Calculated properties

Crystal  Symmetry  Case  Theory  Remark  ΔE<sub>sub</sub> [eV]
Ti<sub>4</sub>BN<sub>2</sub>  Cmcm, no. 63  carbon replacing nitrogen (C<sub>N</sub>), substitution level 1/12  r2SCAN+SOC  doubtful: it includes the strain energy of another functional's geometry  2.00
Pb<sub>4</sub>S<sub>3</sub>Se  Cmmm, no. 65  arsenic replacing sulfur (As<sub>S</sub>) (site 3 of 3), substitution level 1/12  BEEF-vdW  -  1.86
Al<sub>2</sub>Au<sub>8</sub>Mg  P-1, no. 2  mercury replacing aluminum (Hg<sub>Al</sub>), substitution level 1/6  hybrid DFT (HSE06)  -  1.30
CdBa<sub>2</sub>Se<sub>3</sub>  Pnma, no. 62  bismuth replacing cadmium (Bi<sub>Cd</sub>), substitution level 1/8  hybrid DFT (HSE06)  doubtful: it includes the strain energy of another functional's geometry  2.72
AlB2-type niobium diboride  P6/mmm, no. 191  yttrium replacing niobium (Y<sub>Nb</sub>), substitution level 1/8  DFT-PBEsol  doubtful  0.20
Y<sub>3</sub>Mg<sub>4</sub>Sr  P4/mmm, no. 123  lithium replacing magnesium (Li<sub>Mg</sub>), substitution level 1/16  DFT-PBEsol  -  0.42
SrPdGe3  I4mm  Cu substituting for Pd, 1 in 5  DFT-PBEsol  -  1.10
hexagonal YGaO3  P63cm  C substituting for Ga, 1 in 6  hybrid DFT (HSE06)  doubtful: it includes the strain energy of another functional's geometry  5.67